missing As atom near the interface of an Al₂O₃ film on In₀.₅Ga₀.₅As(110) (at 7.1 Å into In₀.₅Ga₀.₅As off interface 1, the In₀.₅Ga₀.₅As (110) upper face bordering Al₂O₃, with bonds to 2 Ga and 2 In) was studied in HISS (remark: one site in one model; the same calculation in HSE06 missed its lab check), where its +1/-1 CTL relative to the In₀.₅Ga₀.₅As VBM equals 0.83 eV.